First-principles data

Q: What does PBE give for KLaZrTiO6 (P2/m) (at 4.5 GPa)?
A: The volume per atom is 12.9 Å^3/atom.

Task: estimate the PBEsol result for HYO2 (Pmn21).
Answer: volume per atom 11.3 Å^3/atom